Relaxed structures from a DFT study of the (50-51) twin boundary in WC-type TaN

They can include metastable forms and reference structures, such as a clean host or a free molecule. Learned potentials proposed many of the starting structures, and made any amorphous part.

One form of the boundary (48 N and 48 Ta atoms), relaxed in r2SCAN:
96
Lattice="2.9365 0 0 -1.4683 14.6462 0 0 0 24.8332" pbc="T T T"
N 0 3.849 0.285
Ta 1.468 8.285 0.305
N 0 1.066 0.81
Ta 1.468 5.416 0.824
N 1.468 12.84 1.224
Ta 1.468 2.6 1.444
N 1.468 10.032 1.678
Ta 0 14.404 1.846
N 1.468 7.177 2.207
Ta 0 11.592 2.318
Ta 0 8.784 2.762
N 1.468 4.279 2.851
Ta 0 5.911 3.295
N 1.468 1.468 3.392
N 0 13.221 3.669
Ta 0 2.995 4.131
N 0 10.496 4.116
Ta 1.468 14.621 4.352
N 0 7.813 4.671
N 0 5.03 5.171
Ta 1.468 9.457 5.2
Ta 0 12.134 5.533
Ta 1.468 6.539 5.656
N 0 14.562 5.875
N 1.468 2.829 6.036
Ta 0 1.314 6.795
Ta 0 4.259 7.096
N 1.468 8.584 7.176
N 1.468 11.79 7.558
Ta 0 7.159 7.941
Ta 0 10.069 8.036
N 1.468 14.508 8.356
N 0 2.647 8.649
Ta 0 12.965 8.703
N 0 5.461 9.147
Ta 1.468 1.099 9.307
Ta 1.468 3.934 9.699
N 0 8.424 9.685
N 0 11.236 10.096
Ta 1.468 6.785 10.294
Ta 1.468 9.679 10.694
N 0 14.019 10.7
N 1.468 2.235 11.175
Ta 1.468 12.479 11.26
N 1.468 5.063 11.641
Ta 0 0.655 11.779
Ta 0 3.503 12.22
N 1.468 7.964 12.157
Ta 0 6.362 12.722
N 1.468 10.797 12.701
Ta 0 9.23 13.241
N 1.468 13.58 13.227
N 0 1.807 13.641
Ta 0 12.047 13.861
N 0 4.614 14.095
Ta 1.468 0.243 14.262
N 0 7.47 14.623
Ta 1.468 3.055 14.735
Ta 1.468 5.862 15.178
N 0 10.368 15.268
Ta 1.468 8.735 15.712
N 0 13.178 15.808
N 1.468 1.425 16.085
N 1.468 4.15 16.532
Ta 1.468 11.651 16.548
Ta 0 0.025 16.769
N 1.468 6.833 17.087
Ta 0 5.189 17.617
N 1.468 9.616 17.588
Ta 1.468 2.512 17.949
Ta 0 8.108 18.073
N 1.468 0.084 18.292
N 0 11.817 18.453
Ta 1.468 13.332 19.212
Ta 1.468 10.387 19.513
N 0 6.062 19.593
N 0 2.857 19.974
Ta 1.468 7.488 20.358
Ta 1.468 4.577 20.453
N 0 0.138 20.772
Ta 1.468 1.681 21.119
N 1.468 12 21.066
N 1.468 9.186 21.563
Ta 0 13.547 21.723
N 1.468 6.223 22.102
Ta 0 10.712 22.115
N 1.468 3.41 22.512
Ta 0 7.861 22.711
N 1.468 0.627 23.117
Ta 0 4.967 23.111
N 0 12.411 23.591
Ta 0 2.167 23.676
N 0 9.583 24.058
Ta 1.468 13.991 24.196
N 0 6.682 24.573
Ta 1.468 11.143 24.637

One form of the boundary (48 N and 48 Ta atoms), relaxed in r2SCAN:
96
Lattice="2.9365 0 0 -1.4683 14.6462 0 0 0 25.0916" pbc="T T T"
Ta 0.734 8.017 0.138
N 2.202 0.733 0.388
Ta 0.734 5.148 0.517
Ta 0.734 2.299 0.957
N 0.734 12.508 0.976
Ta -0.734 14.097 1.495
N 0.734 9.761 1.563
N 0.734 6.896 2.003
Ta -0.734 11.296 2.177
N 0.734 4.002 2.378
Ta -0.734 8.461 2.657
N 0.734 1.192 2.839
Ta 2.202 5.581 3.001
N -0.734 13.036 3.438
Ta 2.202 2.75 3.459
Ta 0.734 14.546 3.945
N -0.734 10.101 4.179
N 2.202 7.266 4.501
N 2.202 4.42 4.806
N 2.202 1.646 5.212
Ta 0.734 8.869 5.204
Ta -0.734 11.961 5.315
Ta 0.734 5.823 5.458
N 0.734 13.634 5.923
Ta 0.734 0.641 6.296
Ta 2.202 3.295 6.613
N -0.734 8.954 6.858
N -0.734 11.757 7.473
Ta 2.202 7.033 7.579
Ta 0.734 10.202 7.941
N 0.734 0.011 8.223
N 0.734 3.072 8.473
Ta 0.734 13.11 8.453
Ta 2.202 1.386 9.033
N 0.734 5.947 9.083
Ta 2.202 4.303 9.545
N 0.734 8.666 9.567
N 0.734 11.481 9.905
Ta 2.202 7.098 10.234
Ta -0.734 9.926 10.538
N 0.734 14.316 10.457
N 2.202 2.556 10.969
Ta -0.734 12.761 11
Ta 0.734 0.971 11.537
N 2.202 5.364 11.575
Ta 0.734 3.806 12.113
N -0.734 8.223 12.07
N -0.734 11.065 12.442
Ta 0.734 6.63 12.684
N -0.734 13.913 12.934
Ta 0.734 9.498 13.063
N 0.734 2.139 13.522
Ta 0.734 12.347 13.503
Ta 2.202 0.549 14.041
N 0.734 4.885 14.109
N 0.734 7.751 14.549
Ta 2.202 3.35 14.723
N 0.734 10.644 14.924
Ta 2.202 6.185 15.203
N 0.734 13.455 15.385
Ta -0.734 9.065 15.547
N 2.202 1.61 15.984
Ta -0.734 11.897 16.004
Ta 0.734 0.1 16.491
N 2.202 4.545 16.725
N -0.734 7.38 17.047
N -0.734 10.226 17.351
Ta 0.734 5.777 17.749
N -0.734 13 17.758
Ta 2.202 2.686 17.861
Ta 0.734 8.823 18.004
N 0.734 1.012 18.469
Ta 0.734 14.006 18.842
Ta -0.734 11.351 19.159
N 2.202 5.692 19.404
N 2.202 2.89 20.019
Ta -0.734 7.613 20.125
Ta 0.734 4.444 20.487
N 0.734 14.635 20.769
Ta 0.734 1.537 20.999
N 0.734 11.574 21.019
N 0.734 8.699 21.629
Ta -0.734 13.261 21.579
N 0.734 5.981 22.113
Ta -0.734 10.343 22.091
N 0.734 3.166 22.451
Ta -0.734 7.548 22.779
N 0.734 0.33 23.003
Ta 2.202 4.721 23.084
Ta 2.202 1.885 23.546
N -0.734 12.09 23.514
N -0.734 9.282 24.121
Ta 0.734 13.675 24.083
N 2.202 6.424 24.616
Ta 0.734 10.84 24.659
N 2.202 3.581 24.988

One form of the boundary (48 N and 48 Ta atoms), relaxed in r2SCAN:
96
Lattice="2.9365 0 0 -1.4683 14.6462 0 0 0 24.846" pbc="T T T"
N 0 8.275 0.041
Ta 1.468 12.689 0.046
N 0 5.395 0.542
Ta 1.468 9.843 0.605
N 0 2.651 1.039
Ta 1.468 6.994 1.124
N 1.468 14.43 1.463
Ta 1.468 4.181 1.697
N 1.468 11.557 1.98
Ta 1.468 1.362 2.105
N 1.468 8.738 2.526
Ta 0 13.131 2.487
N 1.468 5.902 3.013
Ta 0 10.3 3.122
N 1.468 2.974 3.642
Ta 0 7.416 3.585
N 1.468 0.209 3.919
N 0 11.974 4.487
Ta 0 1.751 4.654
Ta 1.468 4.76 4.837
Ta 1.468 13.537 4.83
N 0 9.288 5.03
N 0 6.374 5.471
Ta 1.468 10.841 5.725
Ta 1.468 7.975 5.991
N 1.468 1.602 6.408
N 1.468 4.412 6.983
Ta 1.468 14.607 7.12
Ta 0 2.872 7.422
N 1.468 7.138 7.812
N 1.468 9.995 7.805
Ta 0 5.657 8.025
N 1.468 12.983 8.531
Ta 0 8.474 8.56
Ta 0 11.36 8.83
N 0 1.167 8.935
N 0 3.983 9.415
Ta 0 14.186 9.546
Ta 1.468 2.415 9.977
N 0 6.788 10.006
N 0 9.684 10.4
Ta 1.468 5.239 10.538
N 0 12.459 10.927
Ta 1.468 8.085 11.052
N 1.468 0.68 11.418
Ta 1.468 10.921 11.494
N 1.468 3.528 11.925
Ta 1.468 13.738 12.017
Ta 0 1.957 12.469
N 1.468 6.371 12.464
Ta 0 4.803 13.028
N 1.468 9.252 12.965
Ta 0 7.652 13.547
N 1.468 11.995 13.462
N 0 0.216 13.886
Ta 0 10.465 14.12
N 0 3.089 14.403
Ta 0 13.284 14.528
Ta 1.468 1.515 14.91
N 0 5.908 14.949
N 0 8.745 15.436
Ta 1.468 4.346 15.545
Ta 1.468 7.23 16.008
N 0 11.672 16.065
N 0 14.437 16.342
N 1.468 2.672 16.91
Ta 1.468 12.895 17.077
Ta 0 1.109 17.253
Ta 0 9.886 17.26
N 1.468 5.358 17.453
N 1.468 8.272 17.894
Ta 0 3.806 18.148
Ta 0 6.671 18.414
N 0 13.044 18.831
N 0 10.234 19.406
Ta 0 0.039 19.543
Ta 1.468 11.775 19.845
N 0 4.651 20.228
N 0 7.508 20.235
Ta 1.468 8.989 20.448
N 0 1.664 20.954
Ta 1.468 6.172 20.983
Ta 1.468 3.286 21.253
N 1.468 13.479 21.358
N 1.468 10.663 21.838
Ta 1.468 0.46 21.969
N 1.468 7.858 22.429
Ta 0 12.232 22.4
N 1.468 4.962 22.823
Ta 0 9.407 22.961
N 1.468 2.187 23.35
Ta 0 6.561 23.475
N 0 13.966 23.841
Ta 0 3.726 23.917
N 0 11.118 24.348
Ta 0 0.908 24.44

The cleaved cell (48 N and 48 Ta atoms, net moment 0.7 μB), relaxed in r2SCAN:
96
Lattice="2.9365 0 0 -1.4683 14.6462 0 0 0 37.8332" pbc="T T F"
N 1.469 11.597 6.409
Ta 0.001 10.16 6.842
N 1.469 14.454 6.837
Ta 0.001 12.97 7.221
N 0.001 2.669 7.278
Ta 1.469 1.152 7.658
N 0.001 5.545 7.753
Ta 1.469 3.987 8.103
N 0.001 8.464 8.154
Ta 1.469 6.82 8.595
N 0.001 11.227 8.715
N 0.001 14.045 9.17
Ta 1.469 9.657 9.28
N 1.469 2.255 9.594
Ta 1.469 12.494 9.796
N 1.469 5.11 10.063
Ta 0.001 0.688 10.204
Ta 0.001 3.531 10.649
N 1.469 7.94 10.62
Ta 0.001 6.374 11.139
N 1.469 10.806 11.239
N 1.469 13.605 11.716
Ta 0.001 9.22 11.754
N 0.001 1.828 12.089
Ta 0.001 12.055 12.368
N 0.001 4.623 12.542
Ta 1.469 0.263 12.719
N 0.001 7.46 13.099
Ta 1.469 3.069 13.174
Ta 1.469 5.868 13.628
N 0.001 10.374 13.776
Ta 1.469 8.727 14.202
N 0.001 13.196 14.294
N 1.469 1.44 14.549
N 1.469 4.157 14.984
Ta 1.469 11.649 15.04
Ta 0.001 0.03 15.239
N 1.469 6.827 15.556
Ta 0.001 5.183 16.072
N 1.469 9.605 16.079
Ta 1.469 2.517 16.412
Ta 0.001 8.093 16.558
N 1.469 0.1 16.768
N 0.001 11.816 16.934
Ta 1.469 13.333 17.684
Ta 1.469 10.382 17.996
N 0.001 6.062 18.057
N 0.001 2.845 18.419
Ta 1.469 7.484 18.839
Ta 1.469 4.573 18.911
N 0.001 0.124 19.243
Ta 1.469 1.669 19.567
N 1.469 11.988 19.551
N 1.469 9.182 20.051
Ta 0.001 13.536 20.197
N 1.469 6.229 20.575
Ta 0.001 10.706 20.606
N 1.469 3.408 20.95
Ta 0.001 7.863 21.2
N 1.469 0.611 21.574
Ta 0.001 4.967 21.566
Ta 0.001 2.159 22.106
N 0.001 12.395 22.085
N 0.001 9.582 22.563
Ta 1.469 13.976 22.668
N 0.001 6.694 23.05
Ta 1.469 11.135 23.145
N 0.001 3.861 23.531
Ta 1.469 8.286 23.644
N 0.001 1.053 24.067
Ta 1.469 5.423 24.113
N 1.469 12.819 24.573
Ta 1.469 2.601 24.667
N 1.469 10.036 25.053
Ta 0.001 14.42 25.144
N 1.469 7.16 25.53
Ta 0.001 11.58 25.665
N 1.469 4.295 26.066
Ta 0.001 8.736 26.138
N 1.469 1.489 26.591
Ta 0.001 5.878 26.603
N 0.001 13.345 26.977
Ta 0.001 3.029 27.245
N 0.001 10.346 27.515
Ta 0.001 0.107 27.666
N 0.001 7.666 28.008
N 0.001 4.874 28.539
Ta 0.001 12.061 28.523
Ta 1.469 9.267 28.65
Ta 1.469 6.392 29.011
N 1.469 0.454 29.206
Ta 0.001 1.724 29.947
N 1.469 8.007 30.431
Ta 0.001 4.442 30.583
N 1.469 3.01 30.745
Ta 0.001 7.09 31.424
